Computed values

crystal & space group & theory & remark & formation energy from the elements [eV per atom] \\
\hline
CeO & Fm-3m & HSE06 & doubtful: it includes the strain energy of another functional's geometry & -2.9 \\